r²SCAN + spin-orbit coupling gives monoclinic MoTe2 (remark: The undoped crystal's own electrons and holes change the coefficient by 10 μV/K or more up to 10²⁰ per cm³ at 300 K, up to 10²¹ at 600 K and up to 10²¹ at 900 K, and the second set's often at heavier doping and lower temperature too. Those values, of which some even have their sign reversed, hang on the overlap, and on giving electrons and holes the same relaxation time. r2SCAN can close a real gap. HSE06 gives these bands no gap) a S (undoped, τ ∝ 1/DOS, 300 K) of -62 uV/K, a S (undoped, τ ∝ 1/DOS, 600 K) of -43 uV/K and a S (undoped, τ ∝ 1/DOS, 900 K) of -15 uV/K.